1. aqueous-phase reaction of H2O with SiH2(OH)-SiF3 (Si cluster model) that breaks the Si-Si bond, extra explicit H2O: 3, medium: pure water, mechanism: associative: PBE0-D3(BJ)/SMD//B3LYP-D4 (remark: this method missed its lab check; the change with temperature is unreliable) decadic logarithm of the Eyring–Polanyi rate per bond in s⁻¹ at 80 °C in neat water 3.7, decadic logarithm of the Eyring–Polanyi rate per bond in s⁻¹ at 160 °C in neat water 3.9
2. amorphous Si3N4, surface groups: 4.3 NH2/nm² + 4.3 NH/nm², TiCl4 adsorbed on a full inhibitor layer of acetic acid (bound by AcOH + NH2* → C2H3O2* + NH3; 4.3 per nm²), 1.16 nm² of surface per supercell: rev-vdW-DF2//r2SCAN+rVV10 (remark: not checked against measurements; one patch of a glass that a learned potential made; the slab has a lower form) molecular E_ads, negative for exothermic adsorption -0.79 eV
3. amorphous In-Ga-Zn oxide (In:Ga:Zn = 5:1:6), In atom (bonded to 6 O; 3.99 Å from the defect) at an O vacancy (charge +2; the missing O was bonded to 3 In and 1 Zn; nearest metals In at 2.4 Å, In at 2.5 Å, Zn at 2.7 Å, In at 2.9 Å and Zn at 3.1 Å): HSE06 on r2SCAN geometries (remark: such values missed their lab check, which had only other elements; a learned potential made the glass; the sign means little, as η is near 1) ¹¹⁵In NQCC (C_Q) -168 MHz
4. amorphous SiCN:H dielectric whose H atomic fraction is 39% (represented by Si36N22C28H54), reaction Si-H + H2S → Si-SH + H2 of one molecule with one Si-H bond, site-averaged over 3 representative bonds: PBE0-D3(BJ) on r2SCAN+rVV10 geometries (remark: barely checked against measurements; the glass is a bond-switching model; probably about 0.2 eV too low, to judge by coupled cluster on molecules) energy of the transition state with respect to the separated reactants (free molecule and glass) 1.78 eV, E_act with respect to the molecule's most favorable state next to the bond 2.23 eV
5. LaLuO3 (4H), at equilibrium lattice parameters: HSE06 on r2SCAN+rVV10 geometries (remark: not checked against measurements; the 4H hexagonal cell is probably only metastable; the 4H hexagonal cell's phonons weren't tested) energy above the perovskite phase 568.2 meV per formula unit
6. the gas-phase ion-pair formation e⁻ + SiFBr2I → SiBr2I⁺ + F⁻ + e⁻: r2SCAN-D4//ωB97X-D3(BJ) (remark: not checked against measurements) thermodynamic threshold energy at 0 K 10.41 eV
7. Al2O3 (aluminum oxide) [R-3c], corundum structure, equibiaxial tensile strain in the (0001) plane, out-of-plane stress relaxed: r2SCAN meta-GGA separation of the aluminum–oxygen neighbours most extended by the load when biaxially strained by 10% 1.987 Å, separation of the aluminum–oxygen neighbours most extended by the load when biaxially strained by 12% 2.020 Å, separation of the aluminum–oxygen neighbours most extended by the load when biaxially strained by 14% 2.056 Å
8. m-hafnia, Ti-on-Hf substitution next to a vacant O site, charge -2, spin 1, on the O site with 4 Hf at a mean 2.20 Å, about C1 symmetry, nucleus: O with 2 Hf at 1.98 to 2.06 Å and 1 Ti at 2.13 Å, 2.13 Å from the atom with the most spin: HSE06 hybrid DFT local p-channel spin population (PAW-sphere projection) -0.005 electrons
9. wurtzite aluminum nitride [P63mc], Ge-on-N substitution, spin-polarized, total moment 1 μB at charge state +4 and 2 μB at charge state +3: HISS (remark: one charge is never the lowest (negative U); an unsure charge correction; such values missed their lab check) E_rel (q = +4, from the q = +3 geometry) 1.08 eV, Huang–Rhys factor for lattice relaxation after the charge-state change +3 → +4, evaluated in charge state +4 39, effective vibrational energy ħΩ of the charge +4 state along the +4/+3 configuration coordinate 24 meV, E_rel (q = +3, from the q = +4 geometry) 2.09 eV, Huang–Rhys factor for lattice relaxation after the charge-state change +4 → +3, evaluated in charge state +3 76, effective vibrational energy ħΩ of the charge +3 state along the +4/+3 configuration coordinate 26 meV
10. H2S on amorphous InGaZnO4 with 6.9 OH/nm², molecular adsorption, coverage 0.86 nm⁻²: r2SCAN+rVV10 (remark: one small patch, and a learned potential made the glass; the surface is metastable, as it has a lower form; at best metastable, as a reacted form is lower in r2SCAN+rVV10) surface distortion energy 0.16 eV, adsorbate strain energy (distortion/interaction analysis) 0.03 eV, interaction term of the adsorption energy, with adsorbate and surface in their deformed geometries -0.82 eV, Ec^nl contribution to E_ads -0.23 eV, ΔZPE of adsorption 0.07 eV, highest harmonic wavenumber of the adsorbate 2619 cm⁻¹
11. a-In–Ga–Zn–O with cation ratio In:Ga:Zn = 1:1:4, O atom (bonded to 1 Ga and 2 Zn; 3.74 Å from the defect) at interstitial H (charge +1; as a hydroxyl; nearest metals Ga at 2.5 Å, Zn at 2.5 Å, Zn at 2.6 Å, Zn at 2.7 Å and In at 2.8 Å): HSE06 on r2SCAN geometries (remark: such values missed their lab check; a learned potential made the glass) ¹⁷O quadrupolar coupling constant C_Q 5.23 MHz
12. amorphous SiO2 bearing 4.1 silicon-bound CH3 groups per square nanometer, O atom (in O2; bonded to O, and to Si of the surface) of reacted O3 (split into CH3O (with CH3 from the slab, with no bond to the surface) and O2 (on C and Si)), 0.69 nm⁻² coverage: r2SCAN ΔSCF on r2SCAN+rVV10 geometries (remark: its lab check passed, but had no case like this; one small patch, and a learned potential made the glass; other products may be lower) O 1s BE (vs. E_vac of the adsorbate-free surface, one-point calibration to experiment) 538.08 eV, ΔBE(O 1s) vs. the substrate peak 0.75 eV, initial-state contribution to the O 1s core-level shift relative to the substrate peak 0.97 eV, O 1s final-state shift vs. the substrate line -0.22 eV